- bridged organosilica glass (SiCOH) with 25% CH2 and 75% O bridges (simulated as Si32C16O48H32), reaction Si-O + HF → Si-F + H-O of one molecule with one Si-O bond, for one 1.62 Å Si–O bond selected for low product energy, attacked Si coordinated by 4 O, leaving O by 2 Si, Si–O–Si angle 162°: rev-vdW-DF2 on r²SCAN+rVV10 geometries (remark: not checked against measurements; the glass is a bond-switching model) relative energy ΔE of the reactant complex (free gas + empty glass = 0) -0.30 eV
- organosilicate glass (SiCOH) with CH3/Si = 1 (Si22C22O33H66 model), reaction Si-O + NH3 → Si-NH2 + H-O of one molecule with one Si-O bond, at one Si–O–Si bridge of 128° chosen for a low-energy transition state and product, scissile bond 1.65 Å, 3 O and 1 C around the attacked Si, 2 Si around the leaving O: rev-vdW-DF2 on r²SCAN+rVV10 geometries (remark: not checked against measurements; the glass is a bond-switching model) relative energy ΔE of the reactant complex (free gas + empty glass = 0) -0.18 eV
- a-SiOCN containing 11 at.% H (Si40O40N18C10H14 cell), reaction Si-N + H2 → Si-H + H-N of one molecule with one Si-N bond, one reaction site chosen for a low transition state: 1.73 Å bond, attacked Si with 2 O, 1 N and 1 C nearest neighbors, leaving N 3-fold coordinated by Si at 107° and 135° to the bond: PBE0-D3(BJ) on r²SCAN+rVV10 geometries (remark: not checked against measurements; the glass is a bond-switching model) relative energy ΔE of the reactant complex (free gas + empty glass = 0) -0.15 eV
- methyl-terminated OSG (SiCOH) with Me/Si ≈ 0.67 (Si27C18O45H54 cell), reaction Si-CH3 + HF → Si-F + CH4 of one molecule with one Si-CH3 bond, single site chosen for a low-energy transition state: bond length 1.83 Å, Si under attack with 3 O and 1 C neighbors, departing C with 3 H and 1 Si neighbors and angles to the bond of 110°, 111° and 113°: PBE0-D3(BJ) on r²SCAN+rVV10 geometries (remark: not checked against measurements; the glass is a bond-switching model) relative energy ΔE of the reactant complex (free gas + empty glass = 0) -0.36 eV